SiO2(101) (α-cristobalite, 4.9 single silanols/nm²), band of the antisymmetric Ru-C stretch of C bonded to O and Ru (one mode per cell) at the reacting site after the step O-Ru(C5H5)(CO)2* + H2O → O-Ru(OH)(CO)2* + CpH (earlier: RuCpEt(CO)2 binds at O-H and loses Et as C2H6), cell area 1.6 nm² / r²SCAN+rVV10 (remark: such values missed their lab check in r2SCAN+rVV10; the product may have lower forms; less sure, as it couples to atoms that were held) / ν̃_harm 537 cm^-1 / harmonic frequency of the deuterated isotopologue (D replacing H) 535 cm^-1